1. wurtzite BeO, migration of the Cu interstitial, 1+ charge state: r²SCAN (remark: this method missed its lab check) (0 0 1) in-plane migration barrier 0.41 eV
2. lithium terbium selenide LiTbSe2 (space group R-3m, No. 166), Mg_Tb, at the allowed chemical potentials that minimize its formation energy: r²SCAN with HSE06 band edges defect formation energy at the valence band maximum (q = +1) 0.99 eV, defect formation energy at the valence band maximum (q = 0) 1.05 eV, defect formation energy at the valence band maximum (q = -1) 1.21 eV
3. cubic diamond (C), As_C: HSE06 (remark: shallow levels aren't counted) highest charge state in which the defect is stable 1 e, lowest charge at which the defect is stable 0 e
4. Al4CdSb4S (space group R3m, No. 160), V_S: HSE06 (0/2+) charge transition level above the VBM 0.18 eV, (0/2+) charge transition level below the CBM 1.16 eV
5. La-Co-Zn compound LaCo4Zn (space group P-6m2, No. 187): r²SCAN saturation magnetic polarisation Js 0.71 T, spin polarization ratio at the Fermi level -59 %
6. α-Si3N4, Re_Si, 6c site (0.08, 0.51, 0): r²SCAN with HSE06 band edges number of unpaired electrons per defect of charge +2 1, number of unpaired electrons per defect of charge +1 2, number of unpaired electrons per defect of charge 0 1, number of unpaired electrons per defect of charge -1 0.00, number of unpaired electrons per defect of charge -3 0.00
7. ordered ZnSe0.875S0.125 (space group F-43m, No. 216), F_S: r²SCAN with HSE06 band edges (-/+) charge transition level above the VBM 2.00 eV, (-/+) charge transition level below the CBM 0.47 eV
8. monoclinic ZrO2 (space group P21/c), Ge on Zr's site next to Ti on Zr's site: HSE06 (remark: the host may rearrange around Ge_Zr–Ti_Zr(+2)) E_bind (positive means attraction) for Ge_Zr^• + Ti_Zr^• -> (Ge_Zr-Ti_Zr)^•• 0.31 eV